Simulation summary

1. AlN, osmium atom occupying an aluminum lattice site, total spin moment of 2 μB in the +3 charge state and 1 μB in the +2 charge state: HISS (remark: such values missed their lab check) reorganisation energy λ for q = +3, starting at the q = +2 equilibrium geometry 0.76 eV, S (q = +3, from the q = +2 geometry) 17, ħω_eff, charge state q = +3, along the +3/+2 configuration coordinate 36 meV, reorganisation energy λ for q = +2, starting at the q = +3 equilibrium geometry 0.77 eV, S (q = +2, from the q = +3 geometry) 17, ħω_eff, charge state q = +2, along the +3/+2 configuration coordinate 37 meV
2. 4H-SiC in P63mc, no. 186, cadmium atom occupying a silicon lattice site, 4H polytype, charge +1, spin 3/2, on the hexagonal site of Si, about C3v symmetry, nucleus: Si with 4 C at 1.86 to 1.88 Å, 1.86 Å from the atom with the most spin, mean of 3 alike, the lower in isotropic coupling's size of 2 such: PBEsol on HSE06 geometries (remark: the isotropic part lacks core polarization) isotropic hyperfine interaction with the ²⁹Si nucleus 4.31 MHz, anisotropic part b of the silicon-29 hyperfine interaction (where A∥ = a + 2b) -0.27 MHz
3. TiN/o-Hf0.5Zr0.5O2/TiN stack in short circuit ((001)-oriented Pca2_1 film, Ti-terminated (111) electrodes), 8 cation planes thick, ordered alloy, rock-salt TiN strained to fit the film, abrupt single-domain model, polarization counted from cubic fluorite, with Hf in place of all the outermost cations at its top interface, polarized toward the top interface: PBEsol on r2SCAN+rVV10 geometries (remark: the same calculation in HSE06 missed its lab check) EC − EF at the interface that the polarisation points away from 0.75 eV, electron Schottky barrier height with polarization pointing toward the interface 0.87 eV, Schottky barrier for holes ΦBp (P away from the contact) 3.31 eV, p-type Schottky barrier with polarisation pointing towards the interface 3.19 eV
4. GaN, fluorine atom occupying a nitrogen lattice site paired with a beryllium atom occupying a gallium lattice site, in the q = +1 charge state: DFT-r2SCAN (remark: such values missed their lab check) N 1s binding-energy shift from the defect-free crystal in the initial-state approximation (average of 3 atoms 2.3 Å from the defect center) 0.01 eV, N 1s binding-energy shift from the defect-free crystal in the initial-state approximation (average of 2 atoms 3.4 Å from the defect center) 0.59 eV, N 1s binding-energy shift from the defect-free crystal in the initial-state approximation (average of 2 atoms 3.9 Å from the defect center) 0.57 eV, initial-state N 1s core-level shift ΔEB with respect to the perfect crystal for the atom at 4.1 Å from the defect centre 0.57 eV, initial-state N 1s core-level shift ΔEB with respect to the perfect crystal for the atom at 4.2 Å from the defect centre 0.57 eV